DFT results

Calculations on the elementary step *HF → *F + *H on the Al-terminated (001) surface of θ-phase CuAl2 with rev-vdW-DF2 (remark: the saddle is mainly another motion than the bond's breaking) yield a breaking F-H bond distance at the TS of 0.95 Å, a magnitude of the imaginary vibrational wavenumber at the saddle point, slab kept rigid of 77 cm-1, a net Bader charge on the adsorbate in the activated complex of -0.12 e and a ZPE correction to the forward barrier of 0.01 eV.
Calculations on the dissociation of adsorbed HF into adsorbed F and H on Ru(0001) with rev-vdW-DF2 yield a breaking F-H bond distance at the TS of 1.29 Å, a magnitude of the imaginary vibrational wavenumber at the saddle point, slab kept rigid of 1083 cm-1, a net Bader charge on the adsorbate in the activated complex of -0.44 e and a ZPE correction to the forward barrier of -0.15 eV.
With rev-vdW-DF2, we obtain for the splitting of surface-bound HF into adsorbed fluorine and hydrogen atoms on Si-terminated NbSi2(10-12) a breaking F-H bond distance at the TS of 1.22 Å, a magnitude of the imaginary vibrational wavenumber at the saddle point, slab kept rigid of 920 cm-1, a net Bader charge on the adsorbate in the activated complex of -0.50 e and a ZPE correction to the forward barrier of -0.13 eV.